Computed values

amorphous HfO$_{2}$ surface with an OH density of 6.7 nm⁻², reaction O-H* + acetone → O-(acetone·H)*, 1.19 nm² slab cell, gas phase at 10 Pa | transition-state theory on rev-vdW-DF2//r²SCAN+rVV10 (remark: this method missed its lab check on sticking probabilities; a lower path may exist; includes a surface proton's move; one patch of a glass that a learned potential made; the product can fall back, so it assumes a further step that takes 1 s; with estimated vibrations) | log10(r$_{net}$ / s⁻¹) per site at 150 °C, competing reactions neglected: -10.9 | log10(r$_{net}$ / s⁻¹) per site at 250 °C, competing reactions neglected: -11.8 | log10(r$_{net}$ / s⁻¹) per site at 350 °C, competing reactions neglected: -12.4 | log10(r$_{net}$ / s⁻¹) per site at 450 °C, competing reactions neglected: -12.8